Within harmonic transition-state theory on optB88-vdW//rev-vdW-DF2, C2H4* → CH2CH* + H* on Co/Si-terminated CoSi(100) (remark: the same calculation in rev-vdW-DF2 missed its lab check on barriers) is found to have a log10 of the forward rate constant in s⁻¹ (200 °C) of 1.0, a log10 of the forward rate constant in s⁻¹ (300 °C) of 2.9, a log10 of the forward rate constant in s⁻¹ (400 °C) of 4.3, a log10 of the backward rate constant in s⁻¹ (300 °C, per site at unit coverages) of 4.3 and a log10 of the reaction probability per collision from the gas (300 °C) of -2.7.

the ring-opening step cyclo[BBB]* → BBB* on the Mo(110) surface was studied in harmonic transition-state theory on RPBE//rev-vdW-DF2, where its log10 of the forward rate constant in s⁻¹ (200 °C) equals 12.1, its log10 of the forward rate constant in s⁻¹ (300 °C) equals 12.3, its log10 of the forward rate constant in s⁻¹ (400 °C) equals 12.4 and its log10 of the backward rate constant in s⁻¹ (300 °C) equals 4.3.

the reaction Mo(cyclo[CCHCHCHCHCH])* → Mo* + cyclo[CCHCHCHCHCH]* on Si-terminated hexagonal MoSi2(10-11) was studied in harmonic transition-state theory on optB88-vdW//rev-vdW-DF2 (remark: the same calculation in rev-vdW-DF2 missed its lab check on barriers; the saddle has no imaginary mode on a rigid slab), where its log10 of the forward rate constant in s⁻¹ (200 °C) equals -3.3, its log10 of the forward rate constant in s⁻¹ (300 °C) equals -0.2, its log10 of the forward rate constant in s⁻¹ (400 °C) equals 1.9 and its log10 of the backward rate constant in s⁻¹ (300 °C, per site at unit coverages) equals 7.8.

Within harmonic transition-state theory on RPBE//rev-vdW-DF2, dissociation of adsorbed CH2CHCHC into CHCHCHC* and H* on Si-terminated C54 TiSi2(111) (remark: the surface itself rearranges) is found to have a log10 of the forward rate constant in s⁻¹ (200 °C) of 4.5, a log10 of the forward rate constant in s⁻¹ (300 °C) of 6.0, a log10 of the forward rate constant in s⁻¹ (400 °C) of 7.2 and a log10 of the backward rate constant in s⁻¹ (300 °C, per site at unit coverages) of 7.7.

Within harmonic transition-state theory on RPBE//rev-vdW-DF2, the reaction CH2CHCHC* → CHCHCHC* + H* on Si-terminated Mo3Si(110) is found to have a log10 of the forward rate constant in s⁻¹ (200 °C) of 3.9, a log10 of the forward rate constant in s⁻¹ (300 °C) of 5.4, a log10 of the forward rate constant in s⁻¹ (400 °C) of 6.5 and a log10 of the backward rate constant in s⁻¹ (300 °C, per site at unit coverages) of 8.5.

the reaction Mo(NH2)I* → Mo(NH2)* + I* on Mo/N-terminated β-Mo2N(001) was studied in harmonic transition-state theory on r2SCAN+rVV10//rev-vdW-DF2 (remark: the same calculation in rev-vdW-DF2 missed its lab check on barriers; the program warned about an electronic state), where its log10 of the forward rate constant in s⁻¹ (200 °C) equals 9.2, its log10 of the forward rate constant in s⁻¹ (300 °C) equals 9.8 and its log10 of the forward rate constant in s⁻¹ (400 °C) equals 10.2.

Within harmonic transition-state theory on optB88-vdW//rev-vdW-DF2, Ta(HCl)(NH2)Cl2* → Ta(NH2)Cl2* + HCl* on the N-terminated ε-TaN(10-11) surface (remark: the same calculation in rev-vdW-DF2 missed its lab check on barriers; a reactant or product has no intact minimum) is found to have a log10 of the forward rate constant in s⁻¹ (200 °C) of 10.6, a log10 of the forward rate constant in s⁻¹ (300 °C) of 11.0 and a log10 of the forward rate constant in s⁻¹ (400 °C) of 11.3.

Within harmonic transition-state theory on r2SCAN+rVV10//rev-vdW-DF2, the bond scission of adsorbed OC(O)C(O)O that gives OC(O)CO* and O* on copper (111) (remark: the same calculation in rev-vdW-DF2 missed its lab check on barriers) is found to have a log10 of the forward rate constant in s⁻¹ (200 °C) of -0.4, a log10 of the forward rate constant in s⁻¹ (300 °C) of 1.9, a log10 of the forward rate constant in s⁻¹ (400 °C) of 3.5 and a log10 of the backward rate constant in s⁻¹ (300 °C, per site at unit coverages) of 9.3.

formation of cyclo[C(CH2CH3)(Si)CHCHCHCH]* and I* from cyclo[C(CH2CH3)(SiI)CHCHCHCH]* on the NiSi(111) facet with Ni/Si termination was studied in harmonic transition-state theory on optB88-vdW//rev-vdW-DF2 (remark: the same calculation in rev-vdW-DF2 missed its lab check on barriers; the saddle has no imaginary mode on a rigid slab; the surface itself rearranges; the barrier may be too low, as DFT didn't follow the whole path), where its log10 of the forward rate constant in s⁻¹ (200 °C) equals 10.5, its log10 of the forward rate constant in s⁻¹ (300 °C) equals 11.0, its log10 of the forward rate constant in s⁻¹ (400 °C) equals 11.4 and its log10 of the backward rate constant in s⁻¹ (300 °C, per site at unit coverages) equals 5.1.

Within harmonic transition-state theory on rev-vdW-DF2, the reaction H2O* + I* → HI* + OH* on Si-terminated CoSi2(111) (remark: this method missed its lab check on barriers; no saddle, and the path may rise further) is found to have a log10 of the forward rate constant in s⁻¹ (200 °C, per site at unit coverages) of 6.5, a log10 of the forward rate constant in s⁻¹ (300 °C, per site at unit coverages) of 7.5, a log10 of the forward rate constant in s⁻¹ (400 °C, per site at unit coverages) of 8.2 and a log10 of the backward rate constant in s⁻¹ (300 °C, per site at unit coverages) of 12.4.

Within harmonic transition-state theory on rev-vdW-DF2, the elementary step C2H6* + * → C2H5* + H* on NiSi2(111) with Si termination (remark: this method missed its lab check on barriers) is found to have a log10 of the forward rate constant in s⁻¹ (200 °C) of -3.5, a log10 of the forward rate constant in s⁻¹ (300 °C) of -1.0, a log10 of the forward rate constant in s⁻¹ (400 °C) of 0.8, a log10 of the backward rate constant in s⁻¹ (300 °C, per site at unit coverages) of -3.5 and a log10 of the reaction probability per collision from the gas (300 °C) of -13.3.

Within harmonic transition-state theory on optB88-vdW//rev-vdW-DF2, *Nb(CH2)(CH3) → *Nb(CH3) + *CH2 on the Si-terminated (10-12) facet of NbSi2 (remark: the same calculation in rev-vdW-DF2 missed its lab check on barriers) is found to have a log10 of the forward rate constant in s⁻¹ (200 °C) of 5.1, a log10 of the forward rate constant in s⁻¹ (300 °C) of 6.5, a log10 of the forward rate constant in s⁻¹ (400 °C) of 7.4 and a log10 of the backward rate constant in s⁻¹ (300 °C, per site at unit coverages) of 5.8.

Within harmonic transition-state theory on r2SCAN+rVV10//rev-vdW-DF2, the bond scission of adsorbed CH3CH2CH2 that gives CH3CHCH2* and H* on ruthenium (0001) (remark: the same calculation in rev-vdW-DF2 missed its lab check on barriers) is found to have a log10 of the forward rate constant in s⁻¹ (200 °C) of 12.9, a log10 of the forward rate constant in s⁻¹ (300 °C) of 12.9, a log10 of the forward rate constant in s⁻¹ (400 °C) of 12.9 and a log10 of the backward rate constant in s⁻¹ (300 °C, per site at unit coverages) of 6.9.

CH2CHCH(ads) → CHCHCH(ads) + H(ads) on Al-terminated θ-phase CuAl2(001) was studied in harmonic transition-state theory on RPBE//rev-vdW-DF2, where its log10 of the forward rate constant in s⁻¹ (200 °C) equals 2.8, its log10 of the forward rate constant in s⁻¹ (300 °C) equals 4.5, its log10 of the forward rate constant in s⁻¹ (400 °C) equals 5.8 and its log10 of the backward rate constant in s⁻¹ (300 °C, per site at unit coverages) equals 5.8.

Within harmonic transition-state theory on optB88-vdW//rev-vdW-DF2, the bond scission of adsorbed SiH2Cl2 that gives SiHCl2* and H* on tungsten (110) (remark: the same calculation in rev-vdW-DF2 missed its lab check on barriers; it probably has a faster way to split) is found to have a log10 of the forward rate constant in s⁻¹ (200 °C) of 12.9, a log10 of the forward rate constant in s⁻¹ (300 °C) of 12.9, a log10 of the forward rate constant in s⁻¹ (400 °C) of 13.0, a log10 of the backward rate constant in s⁻¹ (300 °C, per site at unit coverages) of 10.5 and a log10 of the reaction probability per collision from the gas (300 °C) of 0.0.

the reaction TaCp(CO)4* → TaCp(CO)3* + CO* on Al-terminated Al3Ta(110) precovered with 17.2 Al per nm² (1.86 nm² surface supercell) was studied in harmonic transition-state theory on r2SCAN+rVV10//rev-vdW-DF2 (remark: the same calculation in rev-vdW-DF2 missed its lab check on clean surfaces' barriers; may be too fast, as any rise to the separated fragments isn't counted), where its log10 of the forward rate constant in s⁻¹ (200 °C) equals 4.0, its log10 of the forward rate constant in s⁻¹ (300 °C) equals 5.6, its log10 of the forward rate constant in s⁻¹ (400 °C) equals 6.7 and its log10 of the reaction probability per collision from the gas (300 °C) equals -7.5.

the reaction AlH* → Al* + H* on Al-terminated γ-TiAl(110) was studied in harmonic transition-state theory on optB88-vdW//rev-vdW-DF2 (remark: the same calculation in rev-vdW-DF2 missed its lab check on barriers), where its log10 of the forward rate constant in s⁻¹ (200 °C) equals 2.4, its log10 of the forward rate constant in s⁻¹ (300 °C) equals 4.2, its log10 of the forward rate constant in s⁻¹ (400 °C) equals 5.5 and its log10 of the backward rate constant in s⁻¹ (300 °C, per site at unit coverages) equals 6.1.

CH3N(C)CH2CNCH3* + O* → CH3N(C)CH2CNCH2* + OH* on Ni(111) was studied in harmonic transition-state theory on rev-vdW-DF2 (remark: this method missed its lab check on barriers), where its log10 of the forward rate constant in s⁻¹ (200 °C, per site at unit coverages) equals 1.5, its log10 of the forward rate constant in s⁻¹ (300 °C, per site at unit coverages) equals 3.5, its log10 of the forward rate constant in s⁻¹ (400 °C, per site at unit coverages) equals 4.9 and its log10 of the backward rate constant in s⁻¹ (300 °C, per site at unit coverages) equals 8.8.

the reaction Zr(N(CH3)2)4* → Zr(N(CH3)2)3* + N(CH3)2* on Si-terminated ZrSi2(021) (axes c < a < b) was studied in harmonic transition-state theory on RPBE//rev-vdW-DF2 (remark: the reactant is unbound in this method, so this means little), where its log10 of the forward rate constant in s⁻¹ (200 °C) equals 11.5, its log10 of the forward rate constant in s⁻¹ (300 °C) equals 11.8 and its log10 of the forward rate constant in s⁻¹ (400 °C) equals 12.0.

the reaction SiCl2I2* → SiCl2I* + I* on Si-terminated MnP-type RhSi(011) (axes b < a < c) was studied in harmonic transition-state theory on RPBE//rev-vdW-DF2 (remark: the reactant is unbound in this method, so this means little), where its log10 of the forward rate constant in s⁻¹ (200 °C) equals 10.3, its log10 of the forward rate constant in s⁻¹ (300 °C) equals 10.7 and its log10 of the forward rate constant in s⁻¹ (400 °C) equals 11.0.

Within harmonic transition-state theory on optB88-vdW//rev-vdW-DF2, decomposition of adsorbed CCC to adsorbed C2 and adsorbed atomic carbon on Si-terminated TaSi2(10-12) (remark: the same calculation in rev-vdW-DF2 missed its lab check on barriers; the surface itself rearranges) is found to have a log10 of the forward rate constant in s⁻¹ (200 °C) of -6.6, a log10 of the forward rate constant in s⁻¹ (300 °C) of -3.2, a log10 of the forward rate constant in s⁻¹ (400 °C) of -0.7 and a log10 of the backward rate constant in s⁻¹ (300 °C, per site at unit coverages) of 4.0.

the reaction Sc(Me-amd)* + H* → Sc* + HMe-amd* on Sc/Si-terminated ScSi(010) (axes c < a < b) (HMe-amd: N,N'-dimethylacetamidine, Me-amd: N,N'-dimethylacetamidinate) was studied in harmonic transition-state theory on optB88-vdW//rev-vdW-DF2 (remark: the same calculation in rev-vdW-DF2 missed its lab check on barriers; the program warned about an electronic state), where its log10 of the forward rate constant in s⁻¹ (200 °C, per site at unit coverages) equals -15.9, its log10 of the forward rate constant in s⁻¹ (300 °C, per site at unit coverages) equals -10.6, its log10 of the forward rate constant in s⁻¹ (400 °C, per site at unit coverages) equals -7.0 and its log10 of the backward rate constant in s⁻¹ (300 °C, per site at unit coverages) equals 10.5.

the bond scission of adsorbed CH2CC(O)CCHCHC that gives CHCC(O)CCHCHC* and H* on iridium (111) was studied in harmonic transition-state theory on r2SCAN+rVV10//rev-vdW-DF2 (remark: the same calculation in rev-vdW-DF2 missed its lab check on barriers), where its log10 of the forward rate constant in s⁻¹ (200 °C) equals 10.1, its log10 of the forward rate constant in s⁻¹ (300 °C) equals 10.6, its log10 of the forward rate constant in s⁻¹ (400 °C) equals 11.0 and its log10 of the backward rate constant in s⁻¹ (300 °C, per site at unit coverages) equals 7.1.

Within harmonic transition-state theory on RPBE//rev-vdW-DF2, the reaction TiI4* + SiI3* → TiI3* + SiI4* on Si-terminated TiSi(210) (axes b < c < a) (remark: an adsorbate has partly split; close to its periodic image, so may depend on the cell's size; a lower path, on which other bonds change too, may exist; a much lower path may exist) is found to have a log10 of the forward rate constant in s⁻¹ (200 °C, per site at unit coverages) of -8.9, a log10 of the forward rate constant in s⁻¹ (300 °C, per site at unit coverages) of -5.3, a log10 of the forward rate constant in s⁻¹ (400 °C, per site at unit coverages) of -2.7 and a log10 of the backward rate constant in s⁻¹ (300 °C, per site at unit coverages) of -3.9.